First-principles data

L12 Fe3Pd in Pm-3m | PBEsol | magnetic moment: 2.09 μB per atom
monoclinic AsCMnNa₃O₇ in No. 11 | r2SCAN | magnetic moment: 0.38 μB per atom
MnO₄Sr₂, (001) film, t ≈ 12 Å, outermost Sr atoms replaced with Ca | PBE | magnetic moment: 0.43 μB per atom
MnNi2, (110) film, about 8 Å thick, with Li for the outermost Ni | PBE | magnetic moment: 1.39 μB per atom
D03 Fe₃Ni | r2SCAN | magnetic moment: 2.33 μB per atom
orthorhombic Co₂Pd₄Si₃ in No. 38, (010) surface, t_film = 5.2 Å | PBE | magnetic moment: 0.18 μB per atom
trigonal O₉RuSr₃Zr₂ in No. 164 | PBEsol | magnetic moment: 0.13 μB per atom
rhombohedral AgCo in No. 166, (112̄0) surface, t_film = 6.8 Å | WC | magnetic moment: 0.91 μB per atom
Si₆Ta₂W, (001) film, thickness ≈ 13 Å, indexed as {0001} in the underlying hexagonal cell, V substituted for the outermost Ta | PBE | magnetic moment: 0.11 μB per atom
tetragonal CoMnPrSi₂ in No. 119, (100) surface, t_film = 4.0 Å | PBEsol | magnetic moment: 1.12 μB per atom
bcc iron, (001) surface, t_film = 9.9 Å | PBEsol | magnetic moment: 2.56 μB per atom
L10 MnGa in P4/mmm, (110) surface, 7.5 Å film | PW91 | magnetic moment: 1.20 μB per atom